When scheelite-type silver perrhenate is calculated with r2SCAN+rVV10, the highest hole effective mass in any crystal direction is 48.29 mₑ, the vertical energy spacing from the valence band edge to the next band below is 0.22 eV, the minimum CB to CB+1 separation ΔE$_{min}$ around the CBM is 0.20 eV, the smallest energy separation to the next band among states near the valence band maximum is 0.00 eV, the splitting between the spin-up and spin-down conduction band minima is 0.00 eV and the magnitude of the exchange splitting of the valence band edge is 0.00 eV.

We ran r²SCAN on HfTiSn in P6$_3$/mmc and found that its rms electron velocity at the Fermi level is 2.62 10⁵ m/s.

When BaGa in Pm-3m is calculated with r²SCAN, the bandwidth of hyperbolic dispersion is 0.00 eV, the CIELAB chroma C*$_{ab}$ is 7, the lightness L* is 86, the color coordinate a* is -7, the b* value is 0.00 and the solar-weighted absorptance of a planar surface is 37 %.

When KAg in Fm-3m is calculated with r2SCAN+rVV10, the ΔE$_f$ is 0.29 eV/atom.

We ran HSE06 on Ba$_3$GeS$_5$ in Pnma and found that its theoretical band-gap energy is 3.17 eV. In experiments on it, the band gap is 3.0 eV (orthorhombic, single crystal).

We ran r2SCAN+rVV10 on RbWOCl$_5$ in P1 and found that its magnetic moment per atom is 0.00 μB/atom.

We ran r²SCAN on BaCaGe in Pnma and found that its ΔE$_f$ is -0.72 eV/atom.

We ran r²SCAN on RaBaPt in R3m and found that its D$_{calc}$ is 6.49 g cm⁻³, its energy above the convex hull of competing phases is -1 meV/atom, its E$_{coh}$ is 3.74 eV/atom and its electronic DOS g(E$_F$) is 0.43 per eV per atom.

When Hf$_{17}$Pd$_{17}$Sn$_{16}$H$_4$ in I-4 is calculated with r²SCAN, the magnetic moment per atom is 0.00 μB/atom.

We ran r²SCAN on LiAl$_2$TaN$_4$ in I-4 and found that its average volume per atom is 11.4 Å³/atom.

We ran r2SCAN+rVV10 on CaAuSb in F-43m and found that its magnetic moment per atom is 0.00 μB/atom.

We ran r2SCAN+rVV10 on LiGeBO$_4$ in I-4 (remark: without LO-TO splitting) and found that its highest-frequency Γ mode without LO–TO splitting is 930 cm-1.

When Sr$_2$Pd$_2$Cd in Immm is calculated with r²SCAN, the ΔE$_f$ is -0.61 eV/atom.

When HfAuAl in F-43m is calculated with r²SCAN, the magnetic moment per atom is 0.00 μB/atom.

When Be$_3$PdS$_4$ in P4$_2$/mmc is calculated with HSE06, the theoretical smallest direct gap is 2.86 eV, the D$_{calc}$ is 3.53 g cm⁻³ and the energy above the convex hull of competing phases is 7 meV/atom.

We ran an optimally tuned hybrid (PBE-based) on Pb2SeBr2 in P-3m1 and found that its short-range HFX fraction α$_{SR}$ (tuned) is 24.4 % and its mean-square spread of the Wannier orbital chosen for optimal tuning is 4.51 Å².

We ran GW (G₀W₀@r2SCAN) on NaAg$_2$HS$_2$ in P3m1 (start: r²SCAN) and found that its theoretical band-gap energy is 1.47 eV.

We ran r²SCAN on LaPS in Pnma and found that its static dielectric constant is 16.8.

We ran derived from strained cells' stresses (r2SCAN+rVV10) on K$_3$Au$_3$P$_2$ in R-3m (temperature: 600, carriers: holes, doping: 19) and found that its longitudinal speed of sound is 2.7 km/s.

When rhombohedral cesium lead fluoride is calculated with r2SCAN with spin-orbit coupling, the VBM spin splitting (r2SCAN) is 31 meV, the valence-band-edge Rashba constant calculated with r²SCAN is 0.41 eV Å, the r²SCAN VB-edge uniaxial spin fraction is 50 %, the overall uniaxial spin fraction at the valence band maximum in r²SCAN is 50 % and the CB-edge spin splitting Δ$_c$ from r2SCAN is 324 meV.

We ran r2SCAN+rVV10 on Hg4O in Pmma and found that its D$_{calc}$ is 11.66 g cm⁻³, its E$_{coh}$ is 1.27 eV/atom and its electronic DOS g(E$_F$) is 0.09 per eV per atom.

We ran HSE06 on antifluorite rubidium telluride and found that its theoretical band-gap energy is 2.71 eV. When Rb2Te (phase not stated) is measured, the band gap is 3.3 eV.

When KGe$_3$P$_3$ in Pmc2$_1$ is calculated with HSE06, the theoretical band-gap energy is 1.80 eV.

When Rh3InPb2 in P-6m2 is calculated with PBEsol, the ΔE$_f$ is -0.17 eV/atom.

When CaAu in Pm-3m is calculated with r²SCAN, the solar-weighted absorptance of a planar surface is 30 %, the −ε′/ε″ (633 nm) is 1.06, the optical reflectance for 633 nm light is 59 %, the luminous transmittance in daylight (10 nm film) is 57 %, the reflectance difference between polarizations at 633 nm is 0 points and the second-largest principal plasma energy ħω_p as a fraction of the largest is 1.

When Ta$_2$Ni$_3$Pt$_3$ in P2$_1$/m is calculated with r²SCAN, the magnetic moment per atom is 0.00 μB/atom.

We ran r2SCAN+rVV10 on CsScSn2O6 in C2/m and found that its theoretical band-gap energy is 3.47 eV.

When KThPt$_2$Sb$_2$ in P-3m1 is calculated with r²SCAN, the magnetic moment per atom is 0.00 μB/atom.

When ThCl4 in I41/a is calculated with r2SCAN+rVV10 with independent particles and HSE06's gap, the high-frequency dielectric constant ε$_∞$ in the independent-particle approximation is 3.69, the Abbe number is 34.3, the polarization anisotropy of the absorption onset is 0.02 eV, the theoretical maximum solar cell efficiency for a film 500 nm thick is 0.0 % and the absorption coefficient at 589 nm is 0.00 per μm.

When Tl$_2$TeBr$_6$ in Fm-3m is calculated with r2SCAN+rVV10 (remark: without LO-TO splitting), the highest-frequency Γ mode without LO–TO splitting is 197 cm-1.

When Sc$_5$Mo$_4$Ru$_6$ in I4/mmm (wavelength: 633, thickness: 10) is calculated with PBEsol, from the optical spectrum, the free-carrier plasma energy is 4.85 eV.

We ran r2SCAN+rVV10 on Na4Si5O12 in Ima2 and found that its D$_{calc}$ is 2.51 g cm⁻³, its energy above the convex hull of competing phases is 24 meV/atom and its E$_{coh}$ is 5.77 eV/atom.